Simulation summary

In₄La₅Sr (P4/mmm, #123) was studied in PBEsol, where its D(E) averaged from about 0.4 eV below to about 0.4 eV above EF equals 1.056 states/eV per atom. Within r²SCAN, Ge(Rh)⁰ in Rh₂CaBaGe₂ (P4mm, #99) (24-atom cell) is found to have a D(E) averaged from about 0.4 eV below to about 0.4 eV above EF of 0.558 states/eV per atom.